CdZn4Te4Se [No. 44], Mg at an interstitial site (Mg_i) by r²SCAN+rVV10 (remark: with one Zn atom pushed out of its site, with the framework broken) → binding energy (BE) of one additional Mg atom -1.24 eV
ZnZr6N4 [Cmcm], interstitial Mg by r2SCAN → binding energy (BE) of one additional Mg atom -6.01 eV, voltage for inserting one magnesium atom -3.00 V, effective volume of one added magnesium atom 18.3 Å3, change in total magnetization of the cell upon insertion of one Mg atom 0.00 μB
Ga4SnSb2Te [No. 121], Mg at an interstitial site (Mg_i) by r2SCAN (remark: with one Ga atom pushed out of its site) → binding energy (BE) of one additional Mg atom -0.99 eV, voltage for inserting one magnesium atom -0.49 V, effective volume of one added magnesium atom 26.6 Å3